Computed values

Sn6C5 [C2/m, monoclinic]
functional: PET-OMat-S (machine-learned potential)
bulk modulus: 90 GPa

AuCu3-type ThSn3
functional: optB86b-vdW
bulk modulus: 74 GPa